An O atom (bonded to 2 Si at 1.63 to 1.64 Å with an angle of 166°; 2.8 Å from the defect's centre; 2.8 Å into the amorphous SiO2 from the Si/SiO2 interface at the channel's upper face) at interstitial H (charge 0; spin moment 1 μB; 1.3 Å into the amorphous SiO2 from the Si/SiO2 interface at the channel's upper face) in a stack of ZrO2 on SiO2/Si(001) was studied in HSE06 ΔSCF (remark: atoms' shifts narrowly missed their lab check; one small model of the interface; the mean of any spin-split line), where its ΔBE of O 1s (reference: mean line inside the a-SiO2 on top of the channel, defect absent) equals -0.04 eV.
Within r²SCAN ΔSCF on r²SCAN+rVV10 geometries, a surface O atom (bonded to 2 La, and to Hf of the adsorbate; 0.2 Å below the adsorbate-free surface's top heavy atom) beside the adsorbed product of the step O-H* + Hf(NEtMe)4 → O-Hf(NEtMe)3* + HNEtMe on hydroxylated (0001) surface of hexagonal La2O3 with 10.0 OH groups per nm² (surface concentration Γ = 0.83 nm⁻²) (remark: its lab check passed, but had no case like this; one of several forms of this termination; the surface is metastable, as it has a lower form; the substrate's O line converged slowly; the product may have lower forms; a little less sure, as it converged slowly) is found to have a ΔE_B(O 1s) relative to the substrate line of 0.64 eV and a final-state relaxation term in BE(O 1s) − BE(substrate O 1s) of 0.28 eV.